Simulation summary

1. CaPd6Sn6 (space group C2/m): hybrid DFT (HSE06) density of states within about 0.4 eV of the Fermi level 0.333 states/eV per atom
2. Ti4SnC2Se (space group P-6m2): DFT-PBEsol density of states within about 0.4 eV of the Fermi level 0.416 states/eV per atom
3. Rh3Te8 (space group R-3): r2SCAN+rVV10 density of states within about 0.4 eV of the Fermi level 0.327 states/eV per atom
4. PdAu2Zn2 (space group R-3m), neutral missing gold atom, 35-atom cell: DFT (r2SCAN) density of states within about 0.4 eV of the Fermi level 0.243 states/eV per atom
5. Ti5Au2Al (space group I4/mmm), neutral Au vacancy, 32-atom cell: DFT (LDA) density of states within about 0.4 eV of the Fermi level 1.140 states/eV per atom
6. Ca2ScPd3As4 (space group P-4m2), lutetium atom occupying a scandium lattice site, 1 in 4: r2SCAN+SOC density of states within about 0.4 eV of the Fermi level 0.365 states/eV per atom
7. Nb6Si3S3TeSe2 (space group P31m): HSEsol density of states within about 0.4 eV of the Fermi level 0.290 states/eV per atom
8. Mg14NbGa (space group P-6m2): hybrid DFT (HSE06) density of states within about 0.4 eV of the Fermi level 0.352 states/eV per atom
9. Cr6AlP (space group Pm-3), neutral P vacancy, 32-atom cell: DFT (LDA) density of states within about 0.4 eV of the Fermi level 0.703 states/eV per atom
10. ScNi4Cu (space group F-43m), neutral missing scandium atom, 24-atom cell: DFT (r2SCAN) density of states within about 0.4 eV of the Fermi level 0.973 states/eV per atom
11. Ru2GaP (space group P4/mmm): DFT (LDA) density of states within about 0.4 eV of the Fermi level 0.285 states/eV per atom
12. Sr2CuNi3P4 (space group P-4m2), neutral missing phosphorus atom (site 1 of 3), 30-atom cell: DFT-PBEsol density of states within about 0.4 eV of the Fermi level 0.494 states/eV per atom
13. Ca2Pd3Bi (space group R-3m), strontium atom occupying a calcium lattice site, 25% Sr: MS-B86bl density of states within about 0.4 eV of the Fermi level 0.440 states/eV per atom
14. Ta3W3Mo2 (space group Amm2): BEEF-vdW density of states within about 0.4 eV of the Fermi level 0.594 states/eV per atom
15. Pt4Pd3Al (space group C2/m), thallium atom occupying an aluminum lattice site, 1 in 4: hybrid DFT (HSE06) density of states within about 0.4 eV of the Fermi level 0.749 states/eV per atom
16. Ti3Hf2C2N3 (space group C2), oxygen atom occupying a carbon lattice site (next to 2 Hf and 4 Ti), 1 in 10: hybrid DFT (HSE06) density of states within about 0.4 eV of the Fermi level 0.285 states/eV per atom
17. Sc4As3Se (space group Cmmm): DFT (r2SCAN) density of states within about 0.4 eV of the Fermi level 0.263 states/eV per atom
18. La3Rh2In3 (space group P-1): vdW-DF2 density of states within about 0.4 eV of the Fermi level 0.613 states/eV per atom
19. Cu3Al4 (space group R-3m): vdW-DF-cx density of states within about 0.4 eV of the Fermi level 0.317 states/eV per atom
20. Nb2RhS6, neutral Rh vacancy in a sheet, 45-atom cell: hybrid DFT (HSE06) density of states within about 0.4 eV of the Fermi level 0.246 states/eV per atom
21. Pt7Ag5 (space group Pmm2): DFT (r2SCAN) density of states within about 0.4 eV of the Fermi level 0.687 states/eV per atom
22. Ca3Mg8La (space group R3m), copper atom occupying a magnesium lattice site (site 1 of 4), 1 in 32: rVV10 density of states within about 0.4 eV of the Fermi level 0.748 states/eV per atom
23. D022 NbAl3, indium atom occupying an aluminum lattice site (site 2 of 2), 2.08% In: hybrid DFT (HSE06) density of states within about 0.4 eV of the Fermi level 0.122 states/eV per atom
24. Nb3Rh (space group Pm-3n), Mo substituting for Rh, 1 in 8: DFT-PBEsol density of states within about 0.4 eV of the Fermi level 0.886 states/eV per atom
25. ZrPd14Au (space group P4/mmm), neutral interstitial oxygen atom, 32-atom cell: HISS density of states within about 0.4 eV of the Fermi level 0.655 states/eV per atom
26. Zr2TiN (space group Immm): TASK density of states within about 0.4 eV of the Fermi level 0.587 states/eV per atom
27. CaV4O10 (space group Pm), Zr substituting for V (site 1 of 4), 1 in 8: DFT (r2SCAN) density of states within about 0.4 eV of the Fermi level 0.171 states/eV per atom, largest spin moment on one atom 0.679 μB
28. HfCoSi (space group P4/nmm), copper atom occupying a cobalt lattice site, 1 in 8: WC density of states within about 0.4 eV of the Fermi level 0.665 states/eV per atom
29. CdAuSn (space group F-43m): revTPSS density of states within about 0.4 eV of the Fermi level 0.331 states/eV per atom
30. Ca2Cu4Ga3Si (space group P-4m2), Au substituting for Cu (site 1 of 3), 25% Au: hybrid DFT (HSE06) (remark: doubtful) density of states within about 0.4 eV of the Fermi level 0.329 states/eV per atom
31. V6AlSn (space group Pm-3): DFT (r2SCAN) density of states within about 0.4 eV of the Fermi level 1.361 states/eV per atom
32. TiNb2Mo4Al (space group R-3m): hybrid DFT (HSE06) density of states within about 0.4 eV of the Fermi level 0.745 states/eV per atom